Simulation summary

[LAK ΔSCF on r2SCAN geometries] amorphous In-Zn-O with In:Zn = 5:1, metal atom (of those within 4 Å) whose 1s level changes most at interstitial H (charge +1) (remark: not checked against measurements; a learned potential made the glass; without the cell's charged background, about 0.2 eV higher per unit of positive charge; some sites include a lasting rearrangement of the glass): In 3d ⟨ΔE_b⟩ over 21 In sites (zero at the mean In binding energy of the film without defects) = 0.11 eV, lowest In 3d binding energy shift among 21 In sites with respect to the In average in the defect-free film = -0.37 eV, In 3d core-level binding energy shift relative to the In average in the defect-free film (maximum over 21 sites where the atom is In) = 0.39 eV, In 3d core-level shift (CLS) averaged over the 3 sites with 4 O as bonded neighbours and referenced to the mean In binding energy in the defect-free film = 0.22 eV, In 3d core-level shift (CLS) averaged over the 11 sites with 5 O as bonded neighbours and referenced to the mean In binding energy in the defect-free film = 0.20 eV, In 3d core-level shift (CLS) averaged over the 7 sites with 6 O as bonded neighbours and referenced to the mean In binding energy in the defect-free film = -0.08 eV
[r2SCAN ΔSCF] amorphous In-Zn-O with In:Zn = 2:1, In atom (neighbours O at 2.12, 2.16, 2.16 and 2.20 Å; H at 1.82 Å; nearest metal In at 3.24 Å; 1.82 Å from the defect) at an O vacancy holding two H (charge 0; as two H on metals; the missing O was bonded to 4 In; nearest metals In at 1.7 Å, In at 2.4 Å, In at 2.4 Å, In at 2.8 Å and Zn at 3.7 Å) (remark: not checked against measurements; a learned potential made the glass; includes a lasting rearrangement of the glass): In 3d XPS binding energy shift vs. the mean over In atoms in the defect-free film = 0.06 eV
[LAK ΔSCF on r2SCAN geometries] amorphous In-Ga oxide (In:Ga = 1:5), In atom (with a share of the trapped electrons; neighbours O at 2.14, 2.31, 2.38, 2.38 and 2.39 Å; nearest metal Ga at 2.66 Å; 1.99 Å from the defect) at an O vacancy (charge 0; the missing O was bonded to 1 In and 2 Ga; nearest metals Ga at 1.4 Å, In at 2.0 Å, Ga at 2.7 Å, Ga at 2.9 Å and Ga at 3.3 Å) (remark: not checked against measurements; a learned potential made the glass): In 3d XPS binding energy shift vs. the mean over In atoms in the defect-free film = -0.31 eV
[r2SCAN ΔSCF] amorphous In-Ga-Zn oxide (In:Ga:Zn = 4:2:3), metal with a share of the trapped electrons at an O vacancy (charge 0) (remark: not checked against measurements; a learned potential made the glass; some sites may ionize in a larger cell; some sites include a lasting rearrangement of the glass): In 3d ⟨ΔE_b⟩ over 24 In sites (zero at the mean In binding energy of the film without defects) = -0.32 eV, lowest In 3d binding energy shift among 24 In sites with respect to the In average in the defect-free film = -0.87 eV, In 3d core-level binding energy shift relative to the In average in the defect-free film (maximum over 24 sites where the atom is In) = 0.09 eV, 1σ width of the In 3d core-level shift (CLS) distribution for the 24 sites where that species is In = 0.24 eV, In 3d core-level shift (CLS) averaged over the 4 sites with 3 O as bonded neighbours and referenced to the mean In binding energy in the defect-free film = -0.20 eV, In 3d core-level shift (CLS) averaged over the 13 sites with 4 O as bonded neighbours and referenced to the mean In binding energy in the defect-free film = -0.32 eV
[r2SCAN ΔSCF] a-In–Ga–Zn–O with cation ratio In:Ga:Zn = 2:1:1, In atom (with a share of the trapped electrons; neighbours O at 2.10, 2.10, 2.21, 2.32 and 2.33 Å; nearest metal In at 2.89 Å; 2.29 Å from the defect) at an O vacancy (charge 0; the missing O was bonded to 3 In and 1 Zn; nearest metals In at 1.8 Å, Zn at 2.1 Å, In at 2.3 Å, In at 2.3 Å and Ga at 3.3 Å) (remark: not checked against measurements; a learned potential made the glass): In 3d XPS binding energy shift vs. the mean over In atoms in the defect-free film = -0.27 eV
[HSE06 ΔSCF on r2SCAN geometries] a-In–Ga–Zn–O with cation ratio In:Ga:Zn = 4:1:1, In atom (with a share of the trapped electrons; neighbours O at 2.01, 2.16 and 2.19 Å; nearest metal In at 2.74 Å; 4.03 Å from the defect) at interstitial H (charge -1; as a hydroxyl; nearest metals In at 2.6 Å, In at 2.7 Å, In at 2.7 Å, In at 3.0 Å and In at 3.1 Å) (remark: not checked against measurements; a learned potential made the glass; it may ionize in a larger cell; metals trap two of the electrons, and in HSE06 such forms are almost never as stable as charge +1; without the cell's charged background, about 0.2 eV higher per unit of positive charge): In 3d XPS binding energy shift vs. the mean over In atoms in the defect-free film = -0.71 eV
[r2SCAN ΔSCF on HSE06 geometries] amorphous HfO2 film on amorphous InGa3Zn2O8, In atom (bonded to 4 O at 2.06 to 2.49 Å and 1 N at 2.17 Å; bonded to the added N; 6.0 Å into the amorphous InGa3Zn2O8 from the other interface) at an O vacancy with added N (charge 0; spin moment 1 μB; 6.4 Å into the amorphous InGa3Zn2O8 from the interface) in a stack (remark: atoms' shifts narrowly missed their lab check; one small model of the interface; the mean of any spin-split line): In 3d binding energy shift relative to the average inside the defect-free amorphous InGa3Zn2O8 = 0.00 eV
[HSE06 ΔSCF on r2SCAN geometries] a-In–Ga–Zn–O with cation ratio In:Ga:Zn = 1:1:4, In atom (neighbours O at 2.08, 2.08, 2.10, 2.22 and 2.38 Å; nearest metal Zn at 3.00 Å; 2.56 Å from the defect) at an O vacancy (charge +2; the missing O was bonded to 1 In, 1 Ga and 2 Zn; nearest metals Zn at 2.1 Å, Zn at 2.3 Å, Ga at 2.3 Å, In at 2.6 Å and Ga at 2.9 Å) (remark: not checked against measurements; a learned potential made the glass; without the cell's charged background, about 0.2 eV higher per unit of positive charge): In 3d XPS binding energy shift vs. the mean over In atoms in the defect-free film = 0.66 eV
[LAK ΔSCF on r2SCAN geometries] a-In–Ga–Zn–O with cation ratio In:Ga:Zn = 2:1:3, In atom (with a share of the trapped electrons; neighbours O at 2.07, 2.21, 2.27 and 2.46 Å; nearest metal Zn at 2.55 Å; 1.76 Å from the defect) at an O vacancy (charge 0; the missing O was bonded to 1 In and 2 Zn; nearest metals Zn at 1.2 Å, In at 1.8 Å, Zn at 2.5 Å, Zn at 3.3 Å and Zn at 3.3 Å) (remark: not checked against measurements; a learned potential made the glass): In 3d XPS binding energy shift vs. the mean over In atoms in the defect-free film = -0.24 eV
[LAK ΔSCF on r2SCAN geometries] a-In–Ga–Zn–O with cation ratio In:Ga:Zn = 3:1:1, nearest metal to an H on metal at interstitial H (charge -1) (remark: not checked against measurements; a learned potential made the glass; without the cell's charged background, about 0.2 eV higher per unit of positive charge; some sites aren't minima in HSE06; some sites include a lasting rearrangement of the glass; most sites probably have a lower form): In 3d ⟨ΔE_b⟩ over 18 In sites (zero at the mean In binding energy of the film without defects) = -0.17 eV, lowest In 3d binding energy shift among 18 In sites with respect to the In average in the defect-free film = -0.50 eV, In 3d core-level binding energy shift relative to the In average in the defect-free film (maximum over 18 sites where the atom is In) = 0.13 eV, average In 3d binding energy of the 4 sites bonded to 4 O and 1 H minus the average for In in the defect-free film = -0.10 eV, average In 3d binding energy of the 14 sites bonded to 5 O and 1 H minus the average for In in the defect-free film = -0.19 eV
[r2SCAN ΔSCF] a-In–Ga–Zn–O with cation ratio In:Ga:Zn = 10:1:1, In atom (neighbours O at 2.10, 2.15, 2.19, 2.29, 2.31 and 2.37 Å; nearest metal In at 3.32 Å), quenched sample no. 6, free of defects (remark: not checked against measurements; a learned potential made the glass): In 3d XPS binding energy shift vs. the mean over In atoms in the defect-free film = 0.14 eV
[HSE06 ΔSCF on r2SCAN geometries] a-In–Ga–Zn–O with cation ratio In:Ga:Zn = 3:2:1, In atom (neighbours O at 2.09, 2.12, 2.13, 2.20 and 2.23 Å; nearest metal Ga at 3.27 Å), quenched sample no. 6, free of defects (remark: not checked against measurements; a learned potential made the glass): In 3d XPS binding energy shift vs. the mean over In atoms in the defect-free film = 0.22 eV
[LAK ΔSCF on r2SCAN geometries] amorphous In-Ga-O with In:Ga = 2:1, In atom (neighbours O at 2.14, 2.17, 2.19, 2.23, 2.30 and 2.34 Å; nearest metal In at 3.10 Å; 2.68 Å from the defect) at interstitial H (charge +1; as a hydroxyl; nearest metals In at 2.4 Å, In at 2.4 Å, In at 2.7 Å, Ga at 2.7 Å and Ga at 2.9 Å) (remark: not checked against measurements; a learned potential made the glass; without the cell's charged background, about 0.2 eV higher per unit of positive charge): In 3d XPS binding energy shift vs. the mean over In atoms in the defect-free film = 0.27 eV
[PBEsol ΔSCF on r2SCAN geometries] alpha-OSn (space group P4/nmm, tetragonal), indium–fluorine complex (In_Sn–F_O), charge 0, atom: In with 3 O at 2.30 to 2.44 Å and 1 F at 2.51 Å, part of the defect (remark: such values missed their lab check, which had only other elements): In 3d BE shift referenced to the indium-on-tin defect with charge -1 = 0.35 eV
[HSE06 ΔSCF on r2SCAN geometries] amorphous In-Ga-O with In:Ga = 1:2, In atom (with a share of the trapped electrons; neighbours O at 2.11, 2.13, 2.15, 2.56 and 2.64 Å; nearest metal Ga at 2.71 Å; 1.66 Å from the defect) at an O vacancy (charge 0; the missing O was bonded to 1 In and 2 Ga; nearest metals Ga at 1.6 Å, In at 1.7 Å, Ga at 1.9 Å, Ga at 3.0 Å and Ga at 3.4 Å) (remark: not checked against measurements; a learned potential made the glass): In 3d XPS binding energy shift vs. the mean over In atoms in the defect-free film = -0.06 eV
[r2SCAN ΔSCF on HSE06 geometries] amorphous HfO2 film on amorphous In2O3, In atom (bonded to 5 O at 2.08 to 2.31 Å and 1 S at 2.69 Å; bonded to the added S; 1.1 Å into the amorphous HfO2 from the interface) at an O vacancy with added S (charge +2; 2.6 Å into the amorphous HfO2 from the interface) in a stack (remark: atoms' shifts narrowly missed their lab check; one small model of the interface; includes a wider rearrangement of the stack): In 3d binding energy shift with respect to the same atom without the defect = 0.20 eV
[HSE06 ΔSCF on r2SCAN geometries] amorphous In-Zn-O with In:Zn = 1:2, In atom (neighbours O at 2.09, 2.17, 2.17, 2.20 and 2.22 Å; nearest metal Zn at 2.93 Å), quenched sample no. 7, free of defects (remark: not checked against measurements; a learned potential made the glass): In 3d XPS binding energy shift vs. the mean over In atoms in the defect-free film = 0.40 eV
[LAK ΔSCF on r2SCAN geometries] amorphous In2O3, In atom (with a share of the trapped electrons; neighbours O at 2.09, 2.09, 2.14 and 2.63 Å; nearest metal In at 2.88 Å; 2.19 Å from the defect) at an O vacancy (charge 0; the missing O was bonded to 4 In; nearest metals In at 1.7 Å, In at 2.2 Å, In at 2.3 Å, In at 2.6 Å and In at 3.8 Å) (remark: not checked against measurements; a learned potential made the glass; it may ionize in a larger cell; includes a lasting rearrangement of the glass): In 3d XPS binding energy shift vs. the mean over In atoms in the defect-free film = -0.33 eV
[LAK ΔSCF on r2SCAN geometries] a-In–Ga–Zn–O with cation ratio In:Ga:Zn = 2:3:1, In atom (neighbours O at 2.05, 2.07, 2.09 and 2.11 Å; nearest metal Zn at 2.83 Å; 2.69 Å from the defect) at interstitial H (charge +1; as a hydroxyl; nearest metals Ga at 2.3 Å, In at 2.6 Å, In at 2.7 Å, In at 2.9 Å and In at 2.9 Å) (remark: not checked against measurements; a learned potential made the glass; without the cell's charged background, about 0.2 eV higher per unit of positive charge): In 3d XPS binding energy shift vs. the mean over In atoms in the defect-free film = 0.08 eV
[HSE06 ΔSCF on r2SCAN geometries] amorphous In-Ga-O with In:Ga = 3:1, In atom (with a share of the trapped electrons; neighbours O at 2.08, 2.11, 2.13 and 2.28 Å; nearest metal In at 2.94 Å; 1.83 Å from the defect) at an O vacancy (charge 0; the missing O was bonded to 3 In; nearest metals In at 1.6 Å, In at 1.8 Å, In at 2.3 Å, Ga at 3.6 Å and In at 3.8 Å) (remark: not checked against measurements; a learned potential made the glass): In 3d XPS binding energy shift vs. the mean over In atoms in the defect-free film = -0.42 eV
[r2SCAN ΔSCF] a-In–Ga–Zn–O with cation ratio In:Ga:Zn = 1:2:1, In atom (with a share of the trapped electrons; neighbours O at 2.16, 2.28 and 2.52 Å; nearest metal Ga at 3.02 Å; 2.48 Å from the defect) at interstitial H (charge -1; as a hydroxyl; nearest metals In at 2.5 Å, Zn at 2.6 Å, In at 2.7 Å, In at 2.7 Å and Zn at 2.8 Å) (remark: not checked against measurements; a learned potential made the glass; it may ionize in a larger cell; metals trap two of the electrons, and in HSE06 such forms are almost never as stable as charge +1; includes a lasting rearrangement of the glass; without the cell's charged background, about 0.2 eV higher per unit of positive charge): In 3d XPS binding energy shift vs. the mean over In atoms in the defect-free film = -0.51 eV
[r2SCAN ΔSCF] amorphous InGaZnO4 of low density (5.53 g/cm³), metal with a share of the trapped electrons at an O vacancy holding one H (charge -1; with two electrons trapped on metals) (remark: not checked against measurements; a learned potential made the glass; without the cell's charged background, about 0.2 eV higher per unit of positive charge; some sites may ionize in a larger cell; some sites aren't minima in HSE06; some sites include a lasting rearrangement of the glass; most sites are probably less stable than at charge +1): In 3d ⟨ΔE_b⟩ over 32 In sites (zero at the mean In binding energy of the film without defects) = -0.39 eV, lowest In 3d binding energy shift among 32 In sites with respect to the In average in the defect-free film = -1.20 eV, In 3d core-level binding energy shift relative to the In average in the defect-free film (maximum over 32 sites where the atom is In) = 0.07 eV, In 3d core-level shift (CLS) averaged over the 12 sites with 3 O as bonded neighbours and referenced to the mean In binding energy in the defect-free film = -0.35 eV, In 3d core-level shift (CLS) averaged over the 13 sites with 4 O as bonded neighbours and referenced to the mean In binding energy in the defect-free film = -0.45 eV, average In 3d binding energy of the 3 sites bonded to 4 O and 1 H minus the average for In in the defect-free film = -0.46 eV
[LAK ΔSCF on r2SCAN geometries] a-In–Ga–Zn–O with cation ratio In:Ga:Zn = 1:4:1, In atom (with a share of the trapped electrons; neighbours O at 2.10, 2.14, 2.25, 2.34 and 2.59 Å; nearest metal Ga at 2.91 Å; 1.86 Å from the defect) at an O vacancy with one H 2.6 Å away (charge -1; as H on metal; the missing O was bonded to 1 In and 2 Ga; the metals nearest to the vacant site are Ga at 1.4 Å, In at 1.9 Å, Ga at 2.1 Å, Zn at 3.1 Å and Ga at 3.4 Å) (remark: not checked against measurements; a learned potential made the glass; metals trap two of the electrons, and in HSE06 such forms are almost never as stable as charge +1; without the cell's charged background, about 0.2 eV higher per unit of positive charge): In 3d XPS binding energy shift vs. the mean over In atoms in the defect-free film = -0.43 eV
[HSE06 ΔSCF on r2SCAN geometries] SeZn, nitrogen–indium complex (N_Se–In_Zn), charge 0, atom: In with 1 N at 2.12 Å and 3 Se at 2.64 to 2.65 Å, part of the defect (remark: such values missed their lab check, which had only other elements): In 3d BE shift referenced to the indium-on-zinc defect with charge +1 = -0.60 eV